Simulation summary

At the r2SCAN+rVV10 level, α-quartz SiO2(10-10) with 7.6 vicinal silanols per nm², after adsorbing 6.1 HCl per nm² (in-plane supercell area: 1.31 nm2) (remark: from a provisional projection) shows a mean Cl-H ICOHP for added Cl bonded to 1 H of -6.79 eV and a ⟨ICOBI⟩(Cl–H), added Cl, CN_H = 1 of 0.74.